Calculated properties

Mg7Sr3Ge4 (C2/m) / r2SCAN / colour CIELAB (L*): 77 / colour CIELAB (a*): 1 / colour CIELAB (b*): -2 / colour CIELAB (C*): 2
AlPt5P (P4/mmm) / r2SCAN / colour CIELAB (L*): 82 / colour CIELAB (a*): 1 / colour CIELAB (b*): 0.00 / colour CIELAB (C*): 1
Nb5Ta7 (Immm) / r2SCAN / colour CIELAB (L*): 72 / colour CIELAB (a*): 6 / colour CIELAB (b*): -4 / colour CIELAB (C*): 7
AlYbCsTe3 (Cmcm) / r2SCAN+rVV10 / colour CIELAB (L*): 51 / colour CIELAB (a*): 0.00 / colour CIELAB (b*): -3 / colour CIELAB (C*): 3
CoNdSi2 (Cmcm) / r2SCAN / colour CIELAB (L*): 70 / colour CIELAB (a*): 0.00 / colour CIELAB (b*): 1 / colour CIELAB (C*): 1
Au8Cu4Ca (I4/mmm) / r2SCAN / colour CIELAB (L*): 83 / colour CIELAB (a*): 5 / colour CIELAB (b*): 10 / colour CIELAB (C*): 11
Ti4ZnInC2 (P-6m2) / r2SCAN / colour CIELAB (L*): 73 / colour CIELAB (a*): -1 / colour CIELAB (b*): -1 / colour CIELAB (C*): 2
Ni2SrSi3 (Cmcm) / r2SCAN / colour CIELAB (L*): 78 / colour CIELAB (a*): 2 / colour CIELAB (b*): 7 / colour CIELAB (C*): 8